compound & space group & theory & density of states within about 0.4 eV of the Fermi energy [states/eV per atom] \\
\hline
C3GeSi3Sn & P3m1 & DFT-PBEsol & 0.180 \\